Crystal	Theory	Result
a Σ3(111) grain boundary in W, second form, with its tight atom taken out	r2SCAN meta-GGA	energy of segregation per defect -4.24 eV; interfacial energy of the grain boundary 2.70 J/m^2; excess volume ΔV/A 0.333 Å; GB resistance-area product (RA) 1.078 fΩ m²
Ru grain boundary on (11-22) with interstitial hole 3 occupied by C	r2SCAN meta-GGA	energy of segregation per defect 0.0800 eV; excess volume ΔV/A 0.416 Å
a Σ3(112) grain boundary in Rh with O in hole 2	r²SCAN (our DFT code, on a learned potential's structure, mesh ang: 32)	energy of segregation per defect -0.52 eV
second form of the Σ = 5 (210) CSL boundary in copper with C inserted at interstitial position 2 and O in place of Cu at the roomy position	r²SCAN (VASP, on a learned potential's structure, cutoff ev: 450, mesh ang: 32)	energy of segregation per defect -0.79 eV; interfacial energy of the grain boundary 0.21 J/m^2
(11-22) GB in ruthenium decorated with S in void 1 and missing both its loosely packed and its tightly packed Ru atom	r2SCAN meta-GGA	energy of segregation per defect -1.67 eV; interfacial energy of the grain boundary 1.19 J/m^2; excess volume ΔV/A 1.15 Å; GB resistance-area product (RA) 1.076 fΩ m²
a Σ5(210) grain boundary in Mo with S for its roomy atom	PET-MAD (a learned potential)	energy of segregation per defect -2.47 eV; interfacial energy of the grain boundary 0.17 J/m^2; excess volume ΔV/A 0.770 Å
Σ5(310) Ir tilt boundary decorated with S at the open substitutional site	r²SCAN (VASP, on a learned potential's structure, mesh ang: 24, spin orbit: True)	energy of segregation per defect -2.04 eV
Σ7(123) GB of Ir co-doped with P (interstitial position 2) and C (interstitial position 3)	LDA (VASP, on a learned potential's structure, grain ang: 13, mesh ang: 32, relaxed ang: 9)	energy of segregation per defect -1.18 eV